First-principles data

vacancy-ordered double perovskite cesium hexachlorotellurate [#225], gap: HSE06, wavelength: 589, thickness: 500
functional: r2SCAN+rVV10 with independent particles and HSE06's gap, where absorption reaches 1 per μm
remark: by direct transitions alone, 0.23 eV above the indirect gap
photon energy at α = 1 × 10⁴ cm⁻¹: 3.52 eV

tetragonal zinc silicate (Zn2SiO4) [#122], gap: HSE06, wavelength: 589, thickness: 500
functional: r2SCAN with independent particles and HSE06's gap, where absorption reaches 1 per μm
remark: by direct transitions alone, 0.25 eV above the indirect gap
photon energy at α = 1 × 10⁴ cm⁻¹: 4.99 eV

trigonal C4LiNaSi2 [#156]
functional: r2SCAN+rVV10 with independent particles and HSE06's gap, where absorption reaches 1 per μm
photon energy at α = 1 × 10⁴ cm⁻¹: 2.24 eV

rhombohedral B4Hg6O9 [#146]
functional: r2SCAN with independent particles and HSE06's gap, where absorption reaches 1 per μm
remark: by direct transitions alone, 0.16 eV above the indirect gap
photon energy at α = 1 × 10⁴ cm⁻¹: 4.04 eV